Li2B2O3F2 (space group I-4) by r2SCAN meta-GGA → ρ 2.75 g/cm^3, cohesive energy per atom 5.63 eV atom⁻¹
AgF (space group F-43m) by r2SCAN meta-GGA → ρ 5.50 g/cm^3, cohesive energy per atom 2.88 eV atom⁻¹ [experiment: AgF (Fm-3m): density 7.076 g/cm³ (293 K); AgF (NaCl type, Fm-3m): cohesive energy 135.5 kcal/mol, or 2.938 eV per atom]
RuTeSe (space group P213) by r2SCAN meta-GGA → ρ 8.52 g/cm^3, signed distance to the hull of all other phases (positive above) 16 meV per atom, cohesive energy per atom 4.14 eV atom⁻¹
Os₄ThB₄ (space group P4₂/n, no. 86) by r2SCAN meta-GGA → ρ 14.92 g/cm^3, signed distance to the hull of all other phases (positive above) -47 meV per atom, cohesive energy per atom 7.50 eV atom⁻¹, Fermi-level density of states 0.05 per eV per atom
Ga₂ZnCu₂S₅ (space group C2, no. 5) by r2SCAN meta-GGA → ρ 4.35 g/cm^3, signed distance to the hull of all other phases (positive above) 4 meV per atom, cohesive energy per atom 3.73 eV atom⁻¹
ZnZr (space group Pm-3m, no. 221) by r2SCAN meta-GGA → ρ 7.09 g/cm^3, signed distance to the hull of all other phases (positive above) -30 meV per atom, cohesive energy per atom 3.90 eV atom⁻¹, Fermi-level density of states 0.16 per eV per atom
MnLi₂Cl₄ (space group C2/m, no. 12) by r2SCAN meta-GGA → ρ 2.51 g/cm^3, signed distance to the hull of all other phases (positive above) 30 meV per atom, cohesive energy per atom 3.50 eV atom⁻¹
CoRbF₄ (space group P4/mbm, no. 127) by r2SCAN meta-GGA → ρ 4.06 g/cm^3, signed distance to the hull of all other phases (positive above) -18 meV per atom, cohesive energy per atom 4.03 eV atom⁻¹
Ag₂BaLi₂ (space group P4/nmm, no. 129) by r2SCAN+rVV10 → ρ 4.46 g/cm^3, cohesive energy per atom 2.42 eV atom⁻¹
LaNi2Ga2 (space group I4/mmm) by r2SCAN meta-GGA → ρ 7.45 g/cm^3, signed distance to the hull of all other phases (positive above) 27 meV per atom, cohesive energy per atom 4.33 eV atom⁻¹, Fermi-level density of states 0.88 per eV per atom
AgNaBr₂ (space group P4/mmm, no. 123) by r2SCAN meta-GGA → ρ 4.83 g/cm^3, signed distance to the hull of all other phases (positive above) 3 meV per atom, cohesive energy per atom 2.78 eV atom⁻¹
ordered Hf₀.₅Ti₀.₅O₂ (space group I4₁/a, no. 88) by r2SCAN meta-GGA → ρ 7.57 g/cm^3, signed distance to the hull of all other phases (positive above) 19 meV per atom, cohesive energy per atom 7.28 eV atom⁻¹ [experiment: Hf0.5Ti0.5O2 (Pbcn): density 7.21 g/cm³]
RbPaS3 (space group Pnma) by r2SCAN meta-GGA → ρ 4.59 g/cm^3, signed distance to the hull of all other phases (positive above) 36 meV per atom, cohesive energy per atom 4.98 eV atom⁻¹
tantalum monoboride (TaB) (space group Fm-3m, no. 225) by DFT (PBE) → ρ 13.11 g/cm^3, signed distance to the hull of all other phases (positive above) 154 meV per atom, cohesive energy per atom 7.86 eV atom⁻¹, Fermi-level density of states 0.17 per eV per atom [experiment: TaB (orthorhombic, Cmcm): density 14.2 g/cm³ (298 K)]
ZrSc₂H₆ (space group I4/mmm, no. 139) by r2SCAN meta-GGA → ρ 3.82 g/cm^3, signed distance to the hull of all other phases (positive above) -14 meV per atom, cohesive energy per atom 3.81 eV atom⁻¹, Fermi-level density of states 0.20 per eV per atom
anti-Ruddlesden-Popper Sr₄P₂O (space group I4/mmm, no. 139) by r2SCAN+rVV10 → ρ 3.90 g/cm^3, signed distance to the hull of all other phases (positive above) -32 meV per atom, cohesive energy per atom 4.34 eV atom⁻¹
SrCu2Sb2 (space group P4/nmm) by r2SCAN+rVV10 → ρ 6.89 g/cm^3, signed distance to the hull of all other phases (positive above) -10 meV per atom, cohesive energy per atom 3.67 eV atom⁻¹, Fermi-level density of states 0.28 per eV per atom
BaTl₂SiS₄ (space group I-42m, no. 121) by DFT (PBE) → ρ 5.20 g/cm^3, signed distance to the hull of all other phases (positive above) 77 meV per atom, cohesive energy per atom 3.79 eV atom⁻¹
Sn₂Pd₂VSc (space group I-42d, no. 122) by r2SCAN meta-GGA → ρ 7.60 g/cm^3, signed distance to the hull of all other phases (positive above) 102 meV per atom, cohesive energy per atom 4.44 eV atom⁻¹
sylvanite (AuAgTe₄) by DFT (PBE) → ρ 7.66 g/cm^3, signed distance to the hull of all other phases (positive above) -18 meV per atom, cohesive energy per atom 2.61 eV atom⁻¹, Fermi-level density of states 0.08 per eV per atom [experiment: density 8.2 g/cm³ (sylvanite)]
HgCs₄Sb₂ (space group R-3m, no. 166) by r2SCAN+rVV10 → ρ 4.33 g/cm^3, signed distance to the hull of all other phases (positive above) -42 meV per atom, cohesive energy per atom 1.94 eV atom⁻¹
Ce2(CN2)3 (space group C2/m) by r2SCAN+rVV10 → ρ 4.21 g/cm^3, signed distance to the hull of all other phases (positive above) -81 meV per atom, cohesive energy per atom 6.41 eV atom⁻¹
wurtz-stannite SnCdLi₂S₄ by r2SCAN+rVV10 → ρ 3.45 g/cm^3, signed distance to the hull of all other phases (positive above) -11 meV per atom, cohesive energy per atom 3.55 eV atom⁻¹
NH₄PCl₄ (space group P-1, no. 2) by r2SCAN+D4 → ρ 1.72 g/cm^3, signed distance to the hull of all other phases (positive above) 35 meV per atom